Q: What does r²SCAN (VASP) give for Zr_Si at the (111) CTB in Si (Fd-3m, No. 227) (charge state 0) (remark: not checked against measurements; a lower structure may be missing)?
A: The segregation energy (on the site nearest the fault plane, negative if bound) is 0.049 eV, the segregation energy (on the lowest site near the fault, negative if bound) is -0.528 eV and the change in the fault energy per 1% of sites (estimated for a dilute random solution) is -10.5 mJ/m².

Task: estimate the rev-vdW-DF2 result for Co(cyclo[CCHCHCHCH]) adsorbed on Co/Si-terminated CoSi(100) precovered with 13.7 Si per nm² (lateral cell area: 1.17 nm²) (remark: this method missed its lab check on clean surfaces; the surface itself rearranges).
Answer: formation energy (against Co(s), CH4(g) and H2(g)) 4.66 eV and change in adsorption energy from the clean surface (positive if weaker) -0.47 eV

Task: estimate the r²SCAN with spin–orbit coupling result for Pd5ZnP (P4/mmm, No. 123) (r2SCAN lattice parameters and atomic positions).
Answer: mean Fermi velocity 6.63 ×10⁵ m/s

Task: estimate the optB88-vdW//rev-vdW-DF2 result for the reaction Ru(EtCp)(dmpd)* → Ru(cyclo[C(CH2CH3)CCHCHCH])(dmpd)* + H* on Ru(10-15) (dmpd: 2,4-dimethylpentadienyl) (remark: this method puts whole depositions too far uphill).
Answer: reaction energy (each species adsorbed separately) -1.35 eV

Task: estimate the harmonic transition-state theory on RPBE//rev-vdW-DF2 result for the reaction Al(CH3CH(CH2)CH3)(CH2CHCH2)* → Al(CH2CHCH2)* + CH3CH(CH2)CH3* on Al/Rh-terminated RhAl(110).
Answer: log10 of the forward rate constant in s⁻¹ (200 °C) 3.1, log10 of the forward rate constant in s⁻¹ (300 °C) 4.8, log10 of the forward rate constant in s⁻¹ (400 °C) 6.0 and log10 of the backward rate constant in s⁻¹ (300 °C, per site at unit coverages) 7.3

Task: estimate the r²SCAN ΔSCF on r²SCAN+rVV10 geometries result for an Al atom (bonded to O and 2 C, and to N of the surface) of intact adsorbed AlMe2(OiPr) on NH2-terminated AlN(0001) with NH3 replacing NH2 on one in four of the top Al atoms (adsorption density 1.00 nm⁻²) (remark: not checked against measurements; the slab has an unscreened polarization field).
Answer: core-level Al 2p3/2 binding-energy shift (relative to Al bonded to O and 2 C in gaseous AlMe2(OiPr)) -2.72 eV, initial-state part of the Al 2p3/2 shift (relative to Al bonded to O and 2 C in gaseous AlMe2(OiPr)) -1.46 eV and final-state (screening) part of the Al 2p3/2 shift (relative to Al bonded to O and 2 C in gaseous AlMe2(OiPr)) -1.26 eV

Q: What does ωB97M-V/SMD//B3LYP-D4 give for the aqueous cleavage of the Si-F bond of Si(OSiH3)(OH)2-F (a cluster model of fluorinated SiO2) by acid hydrolysis with H3O⁺ (explicit solvation by 3 further H2O, 1 mol dm⁻³ etchant, by an associative mechanism) (remark: this method missed its lab check; probably too high, as the hydronium must stay beside the bond)?
A: The Gibbs energy barrier at 25 °C (largest rise from the reactants or any minimum reached first) is 101.4 kJ/mol, the log10 of the Eyring rate per bond in s⁻¹ (25 °C, 1 mol/L of etchant) is -5.0 and the log10 of the second-order Eyring rate constant per bond in L mol⁻¹ s⁻¹ (25 °C, dilute limit) is -5.0.

Q: What does PBE0-D4//rev-vdW-DF2 give for solid Co(C8H7F3NO2)2 (C8H7F3NO2 has SMILES Cc1nc(C=C([O-])C(F)(F)F)oc1C) (molecular solid, P21/c, 4 f.u. per primitive cell) (remark: the same calculation in rev-vdW-DF2 missed its lab check on differences between like compounds)?
A: The static sublimation energy (no vibrations) is 127.3 kJ/mol, the sublimation enthalpy at 298 K (estimated as the static energy minus 2RT) is 122.4 kJ/mol and the D4 dispersion part of the static sublimation energy is 134.0 kJ/mol.